Q: What does r²SCAN+rVV10 give for the 180° DW on (31-40) in wurtzite-type AlN (IDB*, kink density 1 per 3.5 cells, wall displacement via kink migration, εxx = εyy = +5% with z along the polar axis) (remark: not checked against measurements)?
A: The domain wall energy is 217.1 mJ/m², the barrier to domain-wall propagation by one step, whole wall moving together is 82.2 mJ/m², the critical field for barrierless motion of the entire domain wall at 0 K is 17 MV/cm and the ΔP (across the wall) is 222.1 μC/cm².

Q: What does PBEsol ΔSCF on r²SCAN+rVV10 geometries give for an N atom (bonded to 2 C and Ti, and to Ru of the surface; one of 3 alike) of intact adsorbed Ti(NMe2)4 on clean Ru(0001) (θ = 0.99 nm⁻²) (remark: its lab check passed, but had no case like this)?
A: The nitrogen 1s electron binding energy below the Fermi level after calibration against a single experimental peak is 398.79 eV.

Q: What does B2GP-PLYP-D3(BJ)//ωB97X-D3(BJ) give for the gas-phase dissociative ionization e⁻ + Ir(hfac)(cod) → Ir(hfac)⁺ + cod + 2 e⁻ (cod: 1,5-cyclooctadiene, hfac: hexafluoroacetylacetonato) (remark: not checked against measurements)?
A: The Eth (thermochemical, 0 K) is 13.59 eV.

Q: What does HSE06 give for interstitial Ga in zinc-blende GaP (charge +2, spin 1/2, about Td symmetry, nucleus: Ga with 4 P at 2.33 to 2.47 Å and 1 Ga at 2.87 Å, 2.87 Å from the atom with the most spin, mean of 6 alike)?
A: The Voronoi spin population of the atom is 0.017 electrons, the local s-channel spin population (PAW-sphere projection) is 0.008 electrons, the p-projected spin magnetization within the atom's PAW sphere is 0.009 electrons and the integrated d spin density inside the atomic PAW sphere is 0.002 electrons.